Relaxed structures from a DFT study of the reaction AlMe2(OiPr) → AlMe(OiPr)* + Me* (dissociative adsorption) on bare anatase TiO2(101)

They can include metastable forms, forms that only their symmetry keeps from distorting, and reference structures, such as a clean host or a free molecule. Many lattices were held, and may come from another functional. Learned potentials proposed many of the starting structures, and made any amorphous part.

A slab (1 Al, 5 C, 13 H, 97 O and 48 Ti atoms), relaxed in r2SCAN+rVV10 with the first 36 atoms held:
164
Lattice="11.3252 0 0 0 10.2475 0 0 0 30" pbc="T T F"
O 3.773 1.525 6
O 7.548 1.525 6
O 11.323 1.525 6
O 1.885 6.649 6
O 5.661 6.649 6
O 9.436 6.649 6
O 1.886 3.627 6.66
O 5.661 3.627 6.66
O 9.436 3.627 6.66
O 3.773 8.751 6.66
O 7.548 8.751 6.66
O 11.323 8.751 6.66
Ti 3.774 3.12 6.878
Ti 7.549 3.12 6.878
Ti 11.324 3.12 6.878
Ti 1.886 8.243 6.878
Ti 5.661 8.243 6.878
Ti 9.436 8.243 6.878
Ti 3.773 0.345 7.408
Ti 7.548 0.345 7.408
Ti 11.323 0.345 7.408
O 3.773 5.083 7.402
O 7.548 5.083 7.402
O 11.323 5.083 7.402
Ti 1.885 5.469 7.408
Ti 5.66 5.469 7.408
Ti 9.435 5.469 7.408
O 1.886 10.207 7.402
O 5.661 10.207 7.402
O 9.436 10.207 7.402
O 3.773 2.171 8.378
O 7.549 2.171 8.378
O 11.324 2.171 8.378
O 1.886 7.295 8.378
O 5.661 7.295 8.378
O 9.436 7.295 8.378
O 1.885 5.042 9.446
O 5.662 5.045 9.448
O 9.436 5.043 9.447
O 0 10.16 9.458
O 3.773 10.156 9.469
O 7.547 10.161 9.454
Ti 3.777 1.645 10.321
Ti 7.548 1.667 10.323
Ti 11.321 1.664 10.324
Ti 1.888 6.795 10.296
Ti 5.659 6.801 10.317
Ti 9.437 6.8 10.318
O 1.887 2.061 10.37
O 5.66 2.063 10.374
O 9.436 2.066 10.372
O 0.001 7.199 10.37
O 3.772 7.2 10.372
O 7.548 7.2 10.367
O 3.775 3.563 10.925
O 7.548 3.564 10.933
O 11.323 3.563 10.93
Ti 1.891 3.925 10.995
Ti 5.655 3.947 10.982
Ti 9.436 3.95 10.982
O 1.886 8.686 10.965
O 5.66 8.688 10.961
O 9.437 8.689 10.955
Ti 0.001 9.075 11.005
Ti 3.77 9.067 11.042
Ti 7.547 9.075 10.997
O 7.55 0.609 11.847
O 1.895 5.736 11.824
O 5.656 5.741 11.839
O 9.433 5.739 11.836
O 0.004 0.613 11.853
O 3.767 0.609 11.862
O 5.649 3.541 12.943
O 9.441 3.541 12.949
O 1.89 3.532 12.951
O 3.784 8.651 13.016
O 7.544 8.655 12.973
O 11.316 8.663 12.982
Ti 1.891 5.344 13.724
Ti 3.78 0.159 13.831
Ti 7.548 0.196 13.82
Ti 11.317 0.196 13.826
Ti 5.659 5.342 13.793
Ti 9.438 5.338 13.798
O 7.549 5.736 13.834
O 11.322 5.73 13.833
O 1.887 0.578 13.887
O 5.658 0.575 13.869
O 9.437 0.578 13.872
O 3.776 5.72 13.872
O 3.774 2.081 14.437
O 7.548 2.08 14.405
O 11.32 2.079 14.431
O 1.888 7.208 14.436
Ti 1.892 2.436 14.52
Ti 5.654 2.478 14.457
Ti 9.433 2.486 14.469
O 5.656 7.191 14.507
O 9.441 7.201 14.472
Ti 0.005 7.599 14.507
Ti 7.547 7.605 14.499
Ti 3.762 7.576 14.619
O 5.696 4.239 15.317
O 9.424 4.247 15.328
O 1.867 4.294 15.287
O 0.011 9.365 15.376
O 3.768 9.367 15.4
O 7.549 9.37 15.363
O 5.674 2.014 16.409
O 9.417 2.014 16.423
O 7.574 7.132 16.448
O 1.872 2.081 16.476
O 0.063 7.12 16.458
O 3.692 7.13 16.551
Ti 1.89 3.79 17.122
Ti 5.626 3.864 17.322
O 0.001 4.252 17.324
O 3.764 4.312 17.257
Ti 9.442 3.839 17.363
O 7.55 4.247 17.381
Ti 3.78 8.946 17.421
Ti 0.009 9.001 17.406
Ti 7.546 8.967 17.411
O 5.666 9.352 17.398
O 9.438 9.353 17.397
O 1.901 9.424 17.493
Ti 5.67 1.086 17.922
Ti 9.438 1.071 17.929
Ti 7.568 6.185 17.936
Ti 11.295 6.195 17.964
O 11.299 0.59 18.146
O 3.819 0.588 18.181
O 7.549 0.562 18.174
O 5.678 5.699 18.154
O 9.449 5.682 18.171
Ti 3.828 6.164 18.193
Ti 1.928 0.986 18.322
O 1.823 5.567 18.422
O 5.622 2.708 18.764
O 9.452 2.684 18.791
O 7.546 7.785 18.82
O 11.315 7.809 18.816
O 2.001 2.906 18.881
O 3.819 7.841 18.892
Al 2.047 4.403 19.86
O 3.682 5.107 19.996
C 1.824 0.498 20.348
H 5.633 4.675 20.433
H 1.706 9.659 20.428
H 2.745 0.808 20.85
H 0.964 1.001 20.799
H 11.014 4.485 20.801
C 4.711 4.886 20.986
H 4.22 2.797 21.155
C 0.695 4.575 21.235
H 5.119 6.997 21.166
C 4.347 3.667 21.807
H 0.744 5.533 21.761
C 4.877 6.147 21.808
H 0.765 3.78 21.985
H 3.953 6.375 22.348
H 3.427 3.838 22.377
H 5.142 3.436 22.521
H 5.684 6.02 22.535

A slab (1 Al, 5 C, 13 H, 97 O and 48 Ti atoms), relaxed in r2SCAN+rVV10 with the first 36 atoms held:
164
Lattice="11.3252 0 0 0 10.2475 0 0 0 30" pbc="T T F"
O 3.773 1.525 6
O 7.548 1.525 6
O 11.323 1.525 6
O 1.885 6.649 6
O 5.661 6.649 6
O 9.436 6.649 6
O 1.886 3.627 6.66
O 5.661 3.627 6.66
O 9.436 3.627 6.66
O 3.773 8.751 6.66
O 7.548 8.751 6.66
O 11.323 8.751 6.66
Ti 3.774 3.12 6.878
Ti 7.549 3.12 6.878
Ti 11.324 3.12 6.878
Ti 1.886 8.243 6.878
Ti 5.661 8.243 6.878
Ti 9.436 8.243 6.878
Ti 3.773 0.345 7.408
Ti 7.548 0.345 7.408
Ti 11.323 0.345 7.408
O 3.773 5.083 7.402
O 7.548 5.083 7.402
O 11.323 5.083 7.402
Ti 1.885 5.469 7.408
Ti 5.66 5.469 7.408
Ti 9.435 5.469 7.408
O 1.886 10.207 7.402
O 5.661 10.207 7.402
O 9.436 10.207 7.402
O 3.773 2.171 8.378
O 7.549 2.171 8.378
O 11.324 2.171 8.378
O 1.886 7.295 8.378
O 5.661 7.295 8.378
O 9.436 7.295 8.378
O 1.885 5.042 9.446
O 5.662 5.045 9.448
O 9.436 5.044 9.447
O 0 10.16 9.458
O 3.774 10.156 9.469
O 7.547 10.161 9.454
Ti 3.777 1.645 10.321
Ti 7.548 1.668 10.323
Ti 11.322 1.664 10.323
Ti 1.888 6.795 10.295
Ti 5.659 6.8 10.317
Ti 9.437 6.801 10.318
O 1.887 2.061 10.37
O 5.661 2.063 10.374
O 9.436 2.066 10.372
O 0.001 7.199 10.37
O 3.772 7.2 10.372
O 7.548 7.2 10.367
O 3.775 3.564 10.925
O 7.548 3.564 10.933
O 11.323 3.563 10.93
Ti 1.892 3.925 10.996
Ti 5.655 3.947 10.983
Ti 9.437 3.95 10.982
O 1.886 8.686 10.965
O 5.66 8.688 10.961
O 9.437 8.689 10.955
Ti 0.002 9.075 11.006
Ti 3.771 9.066 11.043
Ti 7.547 9.076 10.997
O 7.551 0.609 11.847
O 1.895 5.737 11.823
O 5.656 5.74 11.839
O 9.434 5.739 11.835
O 0.004 0.613 11.853
O 3.768 0.609 11.862
O 5.65 3.541 12.943
O 9.441 3.541 12.949
O 1.891 3.533 12.951
O 3.785 8.651 13.016
O 7.545 8.655 12.974
O 11.317 8.663 12.982
Ti 1.891 5.344 13.723
Ti 3.781 0.159 13.831
Ti 7.548 0.196 13.82
Ti 11.318 0.196 13.826
Ti 5.659 5.343 13.794
Ti 9.438 5.338 13.797
O 7.55 5.737 13.834
O 11.323 5.73 13.833
O 1.888 0.578 13.887
O 5.659 0.575 13.871
O 9.438 0.578 13.872
O 3.777 5.72 13.872
O 3.775 2.081 14.437
O 7.549 2.081 14.406
O 11.321 2.079 14.43
O 1.889 7.208 14.436
Ti 1.893 2.435 14.521
Ti 5.655 2.479 14.458
Ti 9.433 2.486 14.469
O 5.657 7.191 14.508
O 9.442 7.201 14.472
Ti 0.006 7.6 14.508
Ti 7.549 7.606 14.5
Ti 3.763 7.576 14.62
O 5.697 4.24 15.318
O 9.425 4.247 15.328
O 1.869 4.295 15.287
O 0.013 9.365 15.376
O 3.769 9.367 15.4
O 7.55 9.37 15.364
O 5.674 2.015 16.41
O 9.419 2.015 16.423
O 7.575 7.132 16.448
O 1.873 2.083 16.474
O 0.066 7.121 16.457
O 3.693 7.129 16.553
Ti 1.891 3.791 17.119
Ti 5.628 3.865 17.324
O 0.003 4.251 17.324
O 3.766 4.314 17.258
Ti 9.444 3.84 17.364
O 7.551 4.248 17.381
Ti 3.782 8.948 17.422
Ti 0.013 9.003 17.406
Ti 7.549 8.968 17.411
O 5.668 9.354 17.397
O 9.44 9.355 17.398
O 1.903 9.424 17.492
Ti 5.672 1.087 17.923
Ti 9.44 1.072 17.929
Ti 7.57 6.186 17.937
Ti 11.297 6.196 17.965
O 11.301 0.591 18.148
O 3.821 0.588 18.183
O 7.551 0.564 18.176
O 5.68 5.7 18.157
O 9.451 5.684 18.172
Ti 3.83 6.165 18.194
Ti 1.93 0.988 18.325
O 1.823 5.565 18.426
O 5.624 2.71 18.766
O 9.454 2.686 18.792
O 7.55 7.786 18.82
O 11.318 7.81 18.815
O 2.008 2.903 18.878
O 3.82 7.842 18.893
Al 2.051 4.398 19.861
O 3.683 5.107 20.001
C 1.826 0.499 20.351
H 1.709 9.659 20.429
H 5.638 4.724 20.463
H 0.965 1 20.802
H 11.02 4.405 20.786
H 2.747 0.809 20.853
C 4.703 4.904 21.004
H 4.268 2.8 21.148
C 0.691 4.533 21.231
H 5.044 7.023 21.213
C 4.36 3.667 21.809
H 0.698 5.488 21.765
C 4.82 6.159 21.843
H 0.785 3.734 21.975
H 3.426 3.809 22.364
H 3.881 6.353 22.371
H 5.148 3.454 22.535
H 5.618 6.048 22.581

A slab (1 Al, 5 C, 13 H, 97 O and 48 Ti atoms), relaxed in r2SCAN+rVV10 with the first 36 atoms held:
164
Lattice="11.3252 0 0 0 10.2475 0 0 0 30" pbc="T T F"
O 3.773 1.525 6
O 7.548 1.525 6
O 11.323 1.525 6
O 1.885 6.649 6
O 5.661 6.649 6
O 9.436 6.649 6
O 1.886 3.627 6.66
O 5.661 3.627 6.66
O 9.436 3.627 6.66
O 3.773 8.751 6.66
O 7.548 8.751 6.66
O 11.323 8.751 6.66
Ti 3.774 3.12 6.878
Ti 7.549 3.12 6.878
Ti 11.324 3.12 6.878
Ti 1.886 8.243 6.878
Ti 5.661 8.243 6.878
Ti 9.436 8.243 6.878
Ti 3.773 0.345 7.408
Ti 7.548 0.345 7.408
Ti 11.323 0.345 7.408
O 3.773 5.083 7.402
O 7.548 5.083 7.402
O 11.323 5.083 7.402
Ti 1.885 5.469 7.408
Ti 5.66 5.469 7.408
Ti 9.435 5.469 7.408
O 1.886 10.207 7.402
O 5.661 10.207 7.402
O 9.436 10.207 7.402
O 3.773 2.171 8.378
O 7.549 2.171 8.378
O 11.324 2.171 8.378
O 1.886 7.295 8.378
O 5.661 7.295 8.378
O 9.436 7.295 8.378
O 1.885 5.042 9.446
O 5.661 5.045 9.448
O 9.436 5.043 9.447
O 0 10.16 9.458
O 3.774 10.155 9.469
O 7.547 10.161 9.454
Ti 3.777 1.645 10.322
Ti 7.548 1.667 10.323
Ti 11.322 1.664 10.323
Ti 1.889 6.794 10.296
Ti 5.66 6.8 10.318
Ti 9.437 6.8 10.318
O 1.888 2.06 10.37
O 5.661 2.062 10.375
O 9.436 2.065 10.371
O 0.001 7.199 10.37
O 3.772 7.199 10.372
O 7.548 7.199 10.367
O 3.775 3.563 10.925
O 7.548 3.564 10.933
O 11.323 3.563 10.929
Ti 1.892 3.925 10.996
Ti 5.655 3.947 10.983
Ti 9.437 3.949 10.981
O 1.887 8.686 10.966
O 5.66 8.688 10.96
O 9.437 8.689 10.955
Ti 0.002 9.075 11.006
Ti 3.77 9.066 11.042
Ti 7.547 9.075 10.996
O 7.551 0.609 11.846
O 1.895 5.736 11.824
O 5.656 5.741 11.84
O 9.435 5.738 11.835
O 0.004 0.613 11.852
O 3.768 0.607 11.862
O 5.65 3.541 12.943
O 9.441 3.54 12.948
O 1.89 3.532 12.951
O 3.785 8.648 13.019
O 7.542 8.655 12.972
O 11.319 8.663 12.981
Ti 1.892 5.343 13.723
Ti 3.781 0.156 13.833
Ti 7.549 0.195 13.819
Ti 11.318 0.195 13.826
Ti 5.658 5.341 13.794
Ti 9.439 5.337 13.797
O -0.001 5.727 13.836
O 7.548 5.735 13.834
O 1.889 0.577 13.887
O 5.658 0.573 13.869
O 9.438 0.576 13.871
O 3.777 5.721 13.872
O 3.775 2.079 14.436
O 7.549 2.079 14.406
O 11.321 2.079 14.43
O 1.888 7.207 14.436
Ti 1.894 2.434 14.521
Ti 5.655 2.475 14.457
Ti 9.433 2.486 14.468
O 5.657 7.189 14.518
O 9.442 7.202 14.461
Ti 0.006 7.599 14.506
Ti 7.548 7.604 14.497
Ti 3.762 7.577 14.622
O 5.693 4.236 15.318
O 9.422 4.246 15.327
O 1.876 4.292 15.288
O 0.016 9.364 15.376
O 3.77 9.365 15.404
O 7.548 9.37 15.362
O 5.67 2.011 16.408
O 9.42 2.011 16.423
O 7.599 7.133 16.442
O 1.876 2.078 16.476
O 0.059 7.121 16.455
O 3.677 7.129 16.562
Ti 1.889 3.787 17.12
Ti 5.63 3.863 17.32
O 0 4.248 17.316
O 3.762 4.303 17.279
Ti 9.444 3.834 17.365
O 7.554 4.243 17.383
Ti 3.783 8.944 17.431
Ti 0.012 8.998 17.408
Ti 7.549 8.967 17.407
O 5.669 9.35 17.396
O 9.443 9.352 17.398
O 1.904 9.421 17.501
Ti 5.672 1.086 17.923
Ti 9.441 1.069 17.929
Ti 7.574 6.184 17.927
Ti 11.295 6.192 17.959
O 5.679 5.713 18.089
O 3.822 0.587 18.184
O 7.552 0.56 18.173
O 11.303 0.587 18.15
O 9.453 5.677 18.174
Ti 3.835 6.163 18.194
Ti 1.928 0.986 18.327
O 1.82 5.565 18.409
O 5.639 2.707 18.764
O 9.456 2.681 18.793
O 7.545 7.782 18.815
O 11.318 7.804 18.815
O 1.988 2.907 18.882
O 3.834 7.837 18.903
Al 2.036 4.409 19.85
O 3.673 5.109 20.029
C 1.841 0.509 20.357
H 6.393 4.881 20.514
H 1.75 9.668 20.451
H 5.837 6.576 20.66
H 2.759 0.85 20.844
H 0.972 0.997 20.807
H 11.011 4.466 20.801
H 4.848 2.99 21.125
C 5.813 5.585 21.119
C 0.688 4.614 21.226
C 4.395 5.083 21.286
H 0.706 5.606 21.69
C 4.358 3.667 21.83
H 3.33 3.324 21.996
H 0.781 3.873 22.027
H 3.857 5.76 21.965
H 6.285 5.655 22.103
H 4.874 3.614 22.792
